Calculated properties

[DFT (r2SCAN)] MgZrCuAg (F-43m), on the lattice of MgZrAuAg: mean distance to the nearest neighbour = 2.899 Å, mean distance from the Cu site to its 8 nearest neighbours = 2.899 Å